DFT results

Ge₃LaRh [No. 107]; rSCAN; density of states N(E) averaged over approximately E_F ± 0.4 eV 0.319 states/eV per atom
Cu₂Pd₅ [No. 12]; DFT-LDA; mean atomic volume 13.2 Å^3/atom
Sn3PbS4 [Pm-3m]; MACE-MPA-0 (machine-learned potential); highest Γ-point phonon frequency of the simulation cell 130.2 1/cm
BrCl₅Rb₂Tl₂ [No. 107]; GGA-PBEsol; reciprocal of the direction-averaged inverse hole effective mass 0.556 mₑ